Simulation summary

When silicon at a Σ5 coincidence-site-lattice symmetric tilt boundary in fcc Al, (310) plane and [001] tilt axis (segregant areal density 0.99 nm^-2) is calculated with r²SCAN (remark: this method missed its lab check), the energy change on moving the solute from its most stable bulk Al site to the most stable segregation site (negative if bound) is -0.29 eV.